Computed values

- Si₀.₉₁Y₀.₀₉O₁.₅N₀.₃₁ glass: r²SCAN+rVV10 (remark: a learned potential made the glass) site-averaged N Born charge -2.07 e, site-averaged O Born charge -1.75 e, site-averaged Si Born charge 3.22 e, site-averaged Y Born charge 3.35 e
- amorphous Ge32S68: r²SCAN+rVV10 (remark: a learned potential made the glass) site-averaged Ge Born charge 2.45 e, site-averaged S Born charge -1.15 e
- amorphous (SiO2)0.667(B2O3)0.3(K2O)0.033: r²SCAN+rVV10 (remark: a learned potential made the glass; the cells have voids) site-averaged B Born charge 2.21 e, site-averaged K Born charge 1.20 e, site-averaged O Born charge -1.57 e, site-averaged Si Born charge 3.23 e
- amorphous As29Ge28Se43: r²SCAN+rVV10 (remark: a learned potential made the glass) site-averaged As Born charge 0.21 e, site-averaged Ge Born charge 2.14 e, site-averaged Se Born charge -1.51 e
- amorphous Ge42Se58: r²SCAN+rVV10 (remark: a learned potential made the glass) site-averaged Ge Born charge 2.26 e, site-averaged Se Born charge -1.64 e
- amorphous (Nb2O5)0.92(La2O3)0.08: r²SCAN+rVV10 (remark: a learned potential made the glass) site-averaged La Born charge 4.85 e, site-averaged Nb Born charge 6.15 e, site-averaged O Born charge -2.50 e
- amorphous Hf89Ba11 oxide: r²SCAN+rVV10 (remark: a learned potential made the glass) site-averaged Ba Born charge 2.87 e, site-averaged Hf Born charge 4.83 e, site-averaged O Born charge -2.44 e
- amorphous Si46H27C14N13 at 2.032 g/cm³: r²SCAN+rVV10 (remark: a learned potential made the glass) site-averaged C Born charge -2.47 e, site-averaged H Born charge -0.47 e, site-averaged N Born charge -2.70 e, site-averaged Si Born charge 1.79 e
- amorphous (SnO2)0.763(GeO2)0.161(Ga2O3)0.075: r²SCAN+rVV10 (remark: a learned potential made the glass) site-averaged Ga Born charge 3.06 e, site-averaged Ge Born charge 3.62 e, site-averaged O Born charge -2.02 e, site-averaged Sn Born charge 4.11 e
- amorphous Ge21Se47S20Te12: r²SCAN+rVV10 (remark: a learned potential made the glass) site-averaged Ge Born charge 2.54 e, site-averaged S Born charge -1.33 e, site-averaged Se Born charge -0.75 e, site-averaged Te Born charge 0.76 e
- amorphous (Ta2O5)0.385(BaO)0.462(Al2O3)0.154: r²SCAN+rVV10 (remark: a learned potential made the glass) site-averaged Al Born charge 2.96 e, site-averaged Ba Born charge 2.82 e, site-averaged O Born charge -2.17 e, site-averaged Ta Born charge 5.14 e
- amorphous Ge34As21Se45: r²SCAN+rVV10 (remark: a learned potential made the glass) site-averaged As Born charge 0.15 e, site-averaged Ge Born charge 2.06 e, site-averaged Se Born charge -1.61 e
- amorphous (ZnO)0.621(In2O3)0.242(SnO2)0.137: r²SCAN+rVV10 (remark: a learned potential made the glass) site-averaged In Born charge 3.19 e, site-averaged O Born charge -2.09 e, site-averaged Sn Born charge 3.87 e, site-averaged Zn Born charge 2.14 e
- amorphous Si88Ti12 oxide: r²SCAN+rVV10 (remark: a learned potential made the glass; the cells have voids) site-averaged O Born charge -1.70 e, site-averaged Si Born charge 3.34 e, site-averaged Ti Born charge 3.70 e
- amorphous (ZrO2)0.67(HfO2)0.25(SiO2)0.08: r²SCAN+rVV10 (remark: a learned potential made the glass) site-averaged Hf Born charge 5.15 e, site-averaged O Born charge -2.51 e, site-averaged Si Born charge 3.66 e, site-averaged Zr Born charge 5.13 e
- amorphous (HfO2)0.69(Al2O3)0.17(ZrO2)0.14: r²SCAN+rVV10 (remark: a learned potential made the glass) site-averaged Al Born charge 3.00 e, site-averaged Hf Born charge 4.90 e, site-averaged O Born charge -2.35 e, site-averaged Zr Born charge 4.91 e
- amorphous Al60Zr29Lu11 oxide: r²SCAN+rVV10 (remark: a learned potential made the glass) site-averaged Al Born charge 2.90 e, site-averaged Lu Born charge 3.65 e, site-averaged O Born charge -2.13 e, site-averaged Zr Born charge 4.74 e
- amorphous Si36H35C29 (ρ = 2.078 g/cm³): r²SCAN+rVV10 (remark: a learned potential made the glass) site-averaged C Born charge -2.26 e, site-averaged H Born charge -0.43 e, site-averaged Si Born charge 2.22 e
- amorphous Ge15Sb18Se67: r²SCAN+rVV10 (remark: a learned potential made the glass) site-averaged Ge Born charge 2.52 e, site-averaged Sb Born charge 2.90 e, site-averaged Se Born charge -1.34 e
- amorphous (SiO2)0.754(P2O5)0.093(CaO)0.153: r²SCAN+rVV10 (remark: a learned potential made the glass) site-averaged Ca Born charge 2.36 e, site-averaged O Born charge -1.62 e, site-averaged P Born charge 3.41 e, site-averaged Si Born charge 3.25 e
- amorphous (HfO2)0.578(SiO2)0.266(Lu2O3)0.081(Al2O3)0.075: r²SCAN+rVV10 (remark: a learned potential made the glass) site-averaged Al Born charge 2.99 e, site-averaged Hf Born charge 4.72 e, site-averaged Lu Born charge 3.72 e, site-averaged O Born charge -2.19 e, site-averaged Si Born charge 3.46 e
- amorphous As32Ge18S50: r²SCAN+rVV10 (remark: a learned potential made the glass) site-averaged As Born charge 0.76 e, site-averaged Ge Born charge 2.65 e, site-averaged S Born charge -1.43 e
- amorphous Si13Sb20Te35Se32: r²SCAN+rVV10 (remark: a learned potential made the glass) site-averaged Sb Born charge 3.06 e, site-averaged Se Born charge -1.72 e, site-averaged Si Born charge 2.50 e, site-averaged Te Born charge -1.00 e
- amorphous (SiO2)0.675(La2O3)0.225(B2O3)0.099: r²SCAN+rVV10 (remark: a learned potential made the glass) site-averaged B Born charge 2.21 e, site-averaged La Born charge 4.00 e, site-averaged O Born charge -1.92 e, site-averaged Si Born charge 3.26 e
- amorphous Si58Y37Al5 oxynitride with 44% N: r²SCAN+rVV10 (remark: a learned potential made the glass) site-averaged Al Born charge 2.72 e, site-averaged N Born charge -2.47 e, site-averaged O Born charge -2.12 e, site-averaged Si Born charge 3.16 e, site-averaged Y Born charge 3.71 e
- amorphous Hf0.6Al0.25Sc0.15O0.72N0.72: r²SCAN+rVV10 (remark: a learned potential made the glass) site-averaged Al Born charge 2.86 e, site-averaged Hf Born charge 4.72 e, site-averaged N Born charge -3.12 e, site-averaged O Born charge -2.57 e, site-averaged Sc Born charge 3.71 e
- amorphous B0.67Si0.33O0.666N0.666: r²SCAN+rVV10 (remark: a learned potential made the glass) site-averaged B Born charge 2.08 e, site-averaged N Born charge -2.01 e, site-averaged O Born charge -1.74 e, site-averaged Si Born charge 3.31 e
- amorphous (ZnO)0.494(Ga2O3)0.176(SnO2)0.329: r²SCAN+rVV10 (remark: a learned potential made the glass) site-averaged Ga Born charge 2.96 e, site-averaged O Born charge -2.03 e, site-averaged Sn Born charge 3.93 e, site-averaged Zn Born charge 2.13 e
- amorphous (Ta2O5)0.71(Bi2O3)0.29: r²SCAN+rVV10 (remark: a learned potential made the glass) site-averaged Bi Born charge 4.44 e, site-averaged O Born charge -2.57 e, site-averaged Ta Born charge 6.17 e
- amorphous Sn65Si25In10 oxide: r²SCAN+rVV10 (remark: a learned potential made the glass) site-averaged In Born charge 3.35 e, site-averaged O Born charge -1.96 e, site-averaged Si Born charge 3.40 e, site-averaged Sn Born charge 4.05 e
- amorphous (B2O3)0.333(SiO2)0.667: r²SCAN+rVV10 (remark: a learned potential made the glass; the cells have voids) site-averaged B Born charge 2.22 e, site-averaged O Born charge -1.55 e, site-averaged Si Born charge 3.21 e
- amorphous (TiO2)0.83(Bi2O3)0.17: r²SCAN+rVV10 (remark: a learned potential made the glass) site-averaged Bi Born charge 4.61 e, site-averaged O Born charge -2.70 e, site-averaged Ti Born charge 5.16 e